Simulation summary

An O atom (bonded to 3 In and 1 Zn; 3.03 Å from the defect) at an O vacancy holding one H (charge +1; as H on metal; the missing O was bonded to 3 In and 1 Zn; nearest metals In at 2.3 Å, In at 2.4 Å, In at 2.4 Å, Zn at 2.7 Å and In at 2.9 Å) in a-In-Zn-O (cation ratio In:Zn = 2:1) was studied in LAK on r²SCAN geometries (remark: such values missed their lab check; a learned potential made the glass; the structure isn't a minimum in HSE06; includes a lasting rearrangement of the glass), where its quadrupole coupling C_Q of ¹⁷O equals 1.48 MHz.
As(Ga)–Ga(As) in GaAs (charge -1, spin 1/2, about C3v symmetry, nucleus: Ga with 4 As at 2.45 to 2.46 Å, 9.32 Å from the atom with the most spin) was studied in HSE06 (remark: this charge is never the stable one), where its net spin on the atom (in its Voronoi cell) equals 0.001 electrons and its net s spin on the atom (in its PAW sphere) equals 0.001 electrons.